| compound | space group | system | functional | remark | result |
|---|---|---|---|---|---|
| surface reaction cyclo[CH(SiH)CHCHCHCH]* → cyclo[CH(Si)CHCHCHCH]* + H* over the Si-terminated (110) plane of Mo3Si | - | - | harmonic transition-state theory on RPBE//rev-vdW-DF2 | - | log10 of the forward rate constant in s⁻¹ (200 °C) 9.1; log10 of the forward rate constant in s⁻¹ (300 °C) 9.8; log10 of the forward rate constant in s⁻¹ (400 °C) 10.4 |
| a-HfO2 (6.7 OH/nm²) | - | surface O atom (bonded to 3 Hf, and to In of the adsorbate; 2.5 Å below the adsorbate-free surface's top heavy atom) beside intact adsorbed InMe3, coverage 0.84 per nm² | r2SCAN ΔSCF on r2SCAN+rVV10 geometries | its lab check passed, but had no case like this; one small patch, and a learned potential made the glass | core-level O 1s binding energy (from the vacuum level of the adsorbate-free surface, calibrated to one measured line) 534.38 eV; core-level O 1s binding-energy shift (relative to the substrate's own line) 0.03 eV; initial-state part of the O 1s shift (relative to the substrate's own line) 0.23 eV; final-state (screening) part of the O 1s shift (relative to the substrate's own line) -0.20 eV |
| glassy SiO2 | - | reaction Si-O + HF → Si-F + H-O of one molecule with one Si-O bond, at one 1.65 Å bond picked for a low product, with the attacked Si bonded to 4 O, and the leaving O to 2 Si at an angle of 157° to the bond, at the transition state | r2SCAN+rVV10 | a learned potential made the glass | Bader charge of the attacked Si 3.27 e; Bader charge of the leaving O -1.57 e; Bader charge of the molecule's F -0.80 e; Bader charge of the transferred H 0.70 e |
| perovskite compound SrTiO3 | - | (111) film at 0% biaxial strain, space group R3c | DD-PBE0 on r2SCAN+rVV10 geometries | not checked against measurements; its symmetry isn't settled | calculated band gap 3.43 eV |
| bare NiSi(010), in the setting Pnma, whose b is the shortest axis | - | N atom (bonded to N and O, and to Si of the surface) of intact adsorbed N2O, coverage 0.89 per nm² | r2SCAN ΔSCF on r2SCAN+rVV10 geometries | not checked against measurements; the thin slab distorts; the surface is metastable, as it has a lower form; at best metastable, as a reacted form is lower; a bond of the surface opens | core-level N 1s binding-energy shift (relative to N bonded to N and O in gaseous N2O, after adding the adsorbate-free surface's work function) -8.28 eV; initial-state part of the N 1s shift (relative to N bonded to N and O in gaseous N2O, after adding the adsorbate-free surface's work function) -2.77 eV; final-state (screening) part of the N 1s shift (relative to N bonded to N and O in gaseous N2O, after adding the adsorbate-free surface's work function) -5.51 eV |
| the reaction Ta(N(CH3)2)5* + H* → Ta(N(CH3)2)4* + HN(CH3)2* on Al-terminated Al3Ta(110) | - | - | r2SCAN+rVV10//rev-vdW-DF2 | this method puts whole depositions too far uphill | reaction energy (each species adsorbed separately) -2.12 eV |
| bare, unpassivated (110) RuAl | - | Pt atom (bonded to 3 C, and to 2 Al and 2 Ru of the surface) of intact adsorbed Pt(MeCp)Me3, coverage 1.00 per nm² | RPBE ΔSCF on r2SCAN+rVV10 geometries | not checked against measurements; partly dissociated, with a bond stretched by over 18%; at best metastable, as a reacted form is lower; less sure for a transition metal in a compound | core-level Pt 4f7/2 binding-energy shift (relative to Pt bonded to 8 C in gaseous Pt(MeCp)Me3, after adding the adsorbate-free surface's work function) -2.08 eV |
| β-ZrF4(100) | - | reaction Zr* + 4 F* + 2 Hdmae(g) → Zr vacancy + ZrF2(dmae)2(g) + 2 HF(g) (dmae = 2-dimethylaminoethoxide) at a top Zr atom (originally bonded to 6 F), 1.54 nm² cell | ωB97M-V//r2SCAN+rVV10 | r2SCAN+rVV10 missed its lab check on which materials etch | overall reaction energy per atom removed 3.14 eV |
| GaAs (F-43m) with Sn replacing 3.7% of the Ga atoms (8.1×10²⁰ cm⁻³) | - | periodic array of neutral dopants, at the undoped r2SCAN lattice, no spin-orbit coupling | HSE06 on r2SCAN geometries | not checked against measurements | shift on doping of the lowest level into which the conduction band edge splits -0.139 eV; spectral weight of the lowest level into which the conduction band edge splits 91 %; shift on doping of the second-lowest level into which the conduction band edge splits 0.265 eV; spectral weight of the second-lowest level into which the conduction band edge splits 8 % |
| underdense amorphous InGaZnO4 of density 5.53 g/cm³ | - | Zn atom (bonded to 4 O at 1.89 to 2.07 Å), defect-free, quenched sample 5 | r2SCAN with semicore states | such values missed their lab check; a learned potential made the glass | quadrupole coupling C_Q of ⁶⁷Zn -20.1 MHz |
| Cl–H bond cleavage in adsorbed HCl on Co(0001), leaving Cl* and H* | - | - | r2SCAN+rVV10//rev-vdW-DF2 | not checked against measurements | reaction energy (each species adsorbed separately) -2.10 eV |
| the gas-phase dissociation GaMe(OH2)⁺ → Ga(OH2)⁺ + CH3 | - | - | ωB97M-V//ωB97X-D3(BJ) | not checked against measurements | dissociation energy at 0 K 0.78 eV |
| 2H-molybdenum disulphide | - | interstitial H atom | DD-RSH-CAM | - | distance from the H atom to its nearest neighbour, S (charge +1) 1.37 Å; distance from the H atom to its nearest neighbour, S (charge 0) 1.37 Å |
| one H atom captured in an O vacancy in a-InGaZnO_x (In:Ga:Zn = 2:3:1) | - | charge +1, with H bonded to Ga at 1.74 Å, In at 1.92 Å, and 2.59 Å from the nearest O | r2SCAN | a learned potential made the glass; this method's wavenumbers just missed their lab check | highest harmonic wavenumber of H 1365 cm-1; Bader charge of H -0.48 e |
| otherwise clean Si(001)-2×1 with an in-plane strain of +1.5% | - | reaction PH2* → PH* + H* (decomposition of an adsorbed fragment; the group's H moves to a surface Si atom that is two bonds from its site, and its P atom bonds to a surface Si atom that is bonded to its site) at the two atoms of one dimer (Si-PH2 and Si-H), 2.44 nm² cell | transition-state theory on r2SCAN+rVV10 | this method missed its lab check on barriers; a bare dimer is flat rather than buckled in some state; a spin crossing wasn't calculated; on this stretched face a flat dimer may be lower | log10 of the rate constant of crossing the barrier in s⁻¹ (400 °C) 6.7; log10 of the rate constant of crossing the barrier in s⁻¹ (600 °C) 8.1; log10 of the rate constant of crossing the barrier in s⁻¹ (800 °C) 8.9; log10 of the rate constant of crossing the barrier in s⁻¹ (1000 °C) 9.5 |
| cubic copper (Cu) | Fm-3m, no. 225 | freestanding [111]-oriented nanowire, 1.27 nm in diameter,, 69 atoms per repeat | PBEsol on rescaled r2SCAN geometries | this method missed its lab check on elements' work functions | work function 4.41 eV |